Simulation summary

Formula & Symmetry & System & Method & Remark & Result \\
\hline
clean monoclinic HfO$_{2}$(001) slab & - & surface O atom (bonded to 2 Hf; 0.2 Å below the adsorbate-free surface's top heavy atom) beside intact adsorbed Hf(NMe2)4, coverage 0.95 per nm² & r2SCAN ΔSCF on r2SCAN+rVV10 geometries & its lab check passed, but had no case like this; the surface is metastable, as it has a lower form; partly dissociated, with a bond stretched by over 18%; includes a rearrangement of the slab & O 1s core-level binding energy (CLBE, from the surface's pre-adsorption vacuum level, aligned to one measured peak) 534.99 eV; ΔE$_{B}$(O 1s) relative to the substrate line -1.05 eV; O 1s initial-state shift vs. the substrate line -0.99 eV; final-state relaxation term in BE(O 1s) − BE(substrate O 1s) -0.06 eV \\
reaction Hf(N(CH3)2)4(NH3)* → Hf(N(CH3)2)3(NH3)* + N(CH3)2* on Hf/N-terminated HfN(100) & - & - & harmonic transition-state theory on RPBE//rev-vdW-DF2 & - & log10(k$_{1}$/s⁻¹), forward step, T = 200 °C 6.0; log10(k$_{1}$/s⁻¹), forward step, T = 300 °C 7.3; log10(k$_{1}$/s⁻¹), forward step, T = 400 °C 8.2; 300 °C reverse rate constant per site at unit coverages, log10(k/s⁻¹) -2.3 \\
Ge-site-doped SiGe (F-43m) with 3.7×10²⁰ S atoms per cm³ (1.56% of that sublattice) & - & ordered alloy, periodic array of neutral dopants, at the undoped r2SCAN lattice, site symmetry -43m, no spin-orbit coupling & LAK on r2SCAN geometries & not checked against measurements; another form is close in energy, and other methods may prefer it; its carriers are neither clearly free nor bound; the conduction band edge is ill-defined & ΔE$_{C}$ on doping, lowest sublevel of the split edge -0.256 eV; spectral weight of the lowest sublevel of the split CBM 33 %; doping-induced energy shift of the second level from the bottom of the split CB edge manifold 0.015 eV; spectral weight carried by the second-lowest level arising from the conduction-band-edge splitting 29 %; 3rd-lowest CBM sublevel shift (doped minus undoped) 0.146 eV; spectral weight of level 3 (third-lowest in energy) of the split conduction band edge 36 % \\
β-silicon nitride & - & complex formed by silicon-site germanium and silicon-site carbon ($\mathrm{Ge_{Si}}$–$\mathrm{C_{Si}}$), net spin 0 μB at charge 0 and 1 μB at charge -1, in a metastable form at charge 0 & DD-r2SCAN & from an extrapolated curve; such values missed their lab check & Franck–Condon shift d$_{FC}$ in charge state -1, from the geometry of charge state 0 2.54 eV; mean number of phonons emitted (Huang–Rhys factor) on relaxing in charge state -1 from the charge 0 geometry 57 \\
zinc-blende GaP & F-43m & Mg on Ga's site next to interstitial H, charge 0, Cs symmetry, local vibrational mode: the 6th highest of 6, mostly of atoms other than the defect's H and Mg & r²SCAN & the cell may be too small; may lie within the host's longitudinal optical band & fraction of the mode's kinetic energy on a P atom 2.42 Å from the defect's Mg atom 0.17; fraction of the mode's kinetic energy on a P atom 2.39 Å from the defect's Mg atom (larger fraction of 2 such atoms) 0.16; fraction of the mode's kinetic energy on a P atom 2.39 Å from the defect's Mg atom (smaller fraction of 2 such atoms) 0.15; kinetic energy distribution (KED) fraction for one phosphorus atom in the vicinity of the defect 0.07 \\
a 3-atom Nb cluster on monolayer MoTe2 & - & lowest heaped or upright form & r2SCAN+rVV10 & the heaped form may be barely stable, or a saddle & smallest Nb-Nb separation within the cluster 2.29 Å; nearest-neighbour distance to surface Te 2.74 Å; net Bader charge of the cluster 0.93 e; Hirshfeld net spin population N↑ − N↓ of the cluster 0.0 μB; adhesion energy from a single-point free-cluster reference at the supported geometry (positive if bound) 3.03 eV \\
hydroxylated wurtzite ZnO(10-10), with 3.0 terminal OH, 3.0 bridging OH and 3.0 H2O per nm² & - & Zn atom (in C2H5Zn; bonded to C, and to 2 O of the surface) of the adsorbed product of the step O-H* + ZnEt2 → O-ZnEt* + C2H6, coverage 0.75 per nm² & HSE06 ΔSCF on r2SCAN+rVV10 geometries & its lab check passed, but had no case like this; the product may have lower forms & ΔE$_{B}$(Zn 2p3/2) relative to the substrate line 0.97 eV \\
3C-silicon carbide & - & platinum interstitial defect ($\mathrm{Pt_{i}}$), charge +2, no free-carrier scattering & HSE06 (partly with r2SCAN force constants) + T-matrix and Boltzmann transport & the same calculation in r2SCAN missed its lab check on dopants that give free carriers; the defect's scattering is probably a little low; may not be converged in the phonon mesh; rough, as it's largely extrapolated to long waves; from a small supercell, whose images affect the defect strongly & k$_{L}$ (300 K, defect conc. 1e21 cm⁻³) 33.2 W/m-K \\
solid C12H27S3Sb (SMILES CC(C)(C)[S][Sb]([S]C(C)(C)C)[S]C(C)(C)C) & - & molecular crystal, space group P63, 2 formula units per primitive cell, an ordered model of a disordered crystal & rev-vdW-DF2 & this method missed its lab check on differences between like compounds; melting and decomposition are ignored; this functional's sublimation energies depend on the pseudopotentials & log₁₀(P$_{sat}$/Pa) at 25 °C -4.5; log₁₀(P$_{sat}$/Pa) at 100 °C 0.0; log₁₀(P$_{sat}$/Pa) at 150 °C 2.0; log₁₀(P$_{sat}$/Pa) at 200 °C 3.7; temperature for a sublimation pressure of 1 Torr 426 K \\
wurtzite gallium(III) nitride & P6$_{3}$mc & nitrogen-site boron ($\mathrm{B_{N}}$), charge -1, 1 unpaired electron, no free-carrier scattering, 1e20 defects/cm³ & HSE06 (partly with r2SCAN force constants) + T-matrix and Boltzmann transport & the same calculation in r2SCAN missed its lab check on dopants that give free carriers; the defect's scattering is probably a little low; leaves out scattering by the defect's spin or reorientation; the change in the bonds probably reaches beyond the atoms calculated; from a small supercell, whose images affect the defect strongly & in-plane (⊥ c) lattice thermal conductivity at 300 K 92.9 W/m-K; lattice thermal conductivity along the c axis at 300 K 94.0 W/m-K \\
titania & I4$_{1}$/amd & anatase structure, in shear on (001) along [010], other stresses relaxed & HSE06 on r2SCAN geometries & past the first instability in r2SCAN; on a coarse k-mesh that may miss the band edges & bandgap at the r2SCAN peak stress 4.25 eV \\
2H-tungsten diselenide & P6$_{3}$/mmc & complex formed by selenium-site phosphorus and selenium-site nitrogen ($\mathrm{P_{Se}}$–$\mathrm{N_{Se}}$), 2H polytype, at the measured lattice, charge 0, C1 symmetry, local vibrational mode: the 5th highest of 7 & r²SCAN & - & mode kinetic energy fraction on the defect P 0.88; fraction of the mode's kinetic energy on a W atom 2.41 Å from the defect's P atom 0.08; fraction of the mode's kinetic energy on a W atom 2.40 Å from the defect's P atom 0.03; angle of the mode eigenvector to the crystallographic c axis at the defect's phosphorus atom 83 degrees \\
transition state for the gas-phase ligand-exchange reaction Sn(CH$_{3}$)$_{4}$ + SiH$_{2}$Cl$_{2}$ → Sn(CH$_{3}$)$_{3}$Cl + SiH$_{2}$ClCH$_{3}$ & - & singlet path & ωB97X-D3(BJ) & - & imag. freq. (abs. value) 27 cm-1; Sn···Si separation in the additional bonding contact between the reactants 3.02 Å; Mayer bond order of the extra tin–silicon bond connecting the two reactant fragments 0.14; overall charge on the first reactant's atoms by Hirshfeld (stockholder) partitioning 0.40 e \\
B_Si–H near the SiO$_{2}$-on-Si(001) interface, model 2 & - & 0.6 Å into the amorphous SiO2 from interface 1 & HSE & one site in one model; shallow levels aren't counted & q for all E$_{F}$ within the Si band gap 0.00 e \\
ZrSiO$_{4}$ in the amorphous state & - & reaction Si-O + NH3 → Si-NH2 + H-O of one molecule with one Si-O bond, at one 1.68 Å bond picked for a low product, with the attacked Si bonded to 4 O, and the leaving O to 1 Si and 2 Zr at angles of 101° and 129° to the bond & transition-state theory on r2SCAN+rVV10 & not checked against measurements; a learned potential made the glass; other bonds change too; includes the molecule's move from another atom, where it may react more easily; no tunnelling or back reaction & base-10 logarithm of the ZPE-inclusive rate prefactor in s⁻¹ at 25 °C 14.4; base-10 logarithm of the ZPE-inclusive rate prefactor in s⁻¹ at 400 °C 13.3; base-10 logarithm of the ZPE-inclusive rate prefactor in s⁻¹ at 900 °C 12.9 \\
O$_{2}$* splitting into 2 O* on Ru(10-15) precovered with 1.2 dmbd per nm² & - & 1.69 nm² cell, dmbd: 2,3-dimethylbutadiene & harmonic transition-state theory on r2SCAN+rVV10//rev-vdW-DF2 & the same calculation in rev-vdW-DF2 missed its lab check on clean surfaces' barriers & 300 °C reverse rate constant per site at unit coverages, log10(k/s⁻¹) -21.4 \\
initially bare Si(111), with adatoms and rest atoms (2×2), after adsorbing 19.5 F per nm² & - & reaction HF(g) → F(surface) + 1/2 H2(g), 1.53 nm² cell & RPBE//r2SCAN+rVV10 & r2SCAN+rVV10 missed its lab check on metals; a rebuilt layer, which a real surface needn't reach & mean ΔE$_{rxn}$ from zero up to this coverage -1.20 eV \\
monoclinic zirconium dioxide & - & complex formed by zirconium-site tantalum and zirconium-site magnesium ($\mathrm{Ta_{Zr}}$–$\mathrm{Mg_{Zr}}$), charge 0, spin 1/2, about C1 symmetry, nucleus: O with 2 Zr at 2.02 Å and 1 Mg at 2.12 Å, 2.73 Å from the atom with the most spin & HSE & this charge is never the stable one & ¹⁷O hyperfine coupling (A$_{xx}$ + A$_{yy}$ + A$_{zz}$)/3 -5.85 MHz; ¹⁷O anisotropic HFCC A$_{aniso}$ (A∥ = A$_{iso}$ + 2A_aniso) -5.76 MHz; electric quadrupole interaction constant eQV_zz/h of O-17 1.06 MHz; asymmetry of the EFG tensor 0.20; local spin population from Voronoi analysis 0.031 electrons; l = 0 projected spin population in the atom's PAW sphere 0.001 electrons \\
Hf adatom on Re(0001) & - & - & transition-state theory on r2SCAN+rVV10 & this method missed its lab check on barriers & surface-diffusion hop rate per path, lowest-barrier direction, 25 °C 2.1e+07 s⁻¹; surface-diffusion hop rate per path, lowest-barrier direction, 100 °C 2e+08 s⁻¹; surface-diffusion hop rate per path, lowest-barrier direction, 250 °C 2.6e+09 s⁻¹; surface-diffusion hop rate per path, lowest-barrier direction, 400 °C 1.1e+10 s⁻¹ \\
amorphous In-Ga-Zn-O (In:Ga:Zn = 2:1:3) & - & O atom (bonded to 2 In and 1 Zn; 3.24 Å from the defect) at interstitial H (charge -1; as H on metal; nearest metals Zn at 1.7 Å, In at 1.8 Å, Zn at 2.7 Å, Zn at 2.8 Å and Zn at 3.0 Å) & HSE06 on r2SCAN geometries & such values missed their lab check; a learned potential made the glass; usually not the lowest form at this charge; includes a lasting rearrangement of the glass & ¹⁷O quadrupolar coupling constant C_Q 4.70 MHz \\
SiH$_{3}$Cl* → SiH$_{3}$* + Cl* step on Si-terminated Mo$_{3}$Si(110) at a N(CH$_{3}$)$_{2}$ precoverage of 3.7 nm⁻² & - & 1.35 nm² cell & RPBE//rev-vdW-DF2 & not checked against measurements; an adsorbed state may be short-lived; the layer rearranges into a higher form than its reference, and a lower one may exist; the search may have missed a lower arrangement of the layer & reaction energy with each species adsorbed separately 0.95 eV \\
La$_{2}$Si$_{2}$O$_{7}$ in the amorphous state & - & one Kr atom, at one cell's bottleneck, centred 1.98 Å from the nearest atom of the undisturbed glass, closest contact Kr to O 2.78 Å & rev-vdW-DF2 on r2SCAN+rVV10 geometries & not checked against measurements; a learned potential made the glass; bonds of the glass change; the gas only turns or shifts at the saddle; a lower path may be missing & permeation energy barrier ΔE$_{perm}$ (top of the easiest pathway through the glass, with the free gas as zero) 3.31 eV \\
gas-phase dissociative ionization e⁻ + Al(NMe2)3 → Al(NMe2)2 + NMe2⁺ (rearranged) + 2 e⁻ & - & - & ωB97M-V//ωB97X-D3(BJ) & not checked against measurements & thermochemical onset at 0 K 9.83 eV \\
N vacancy close to the GaN(0001)/HfO$_{2}$ interface & - & 4.1 Å into the GaN from interface 1, the Ga face, (0001), of GaN against HfO2, at a site bonded to 4 Ga & r²SCAN & one site in one model; the same calculation in HSE06 missed its lab check & effective electron correlation energy, U_eff, of the defect in charge state +2 -0.08 eV; effective electron correlation energy, U_eff, of the defect in charge state +1 2.38 eV; effective electron correlation energy, U_eff, of the defect in charge state 0 0.08 eV \\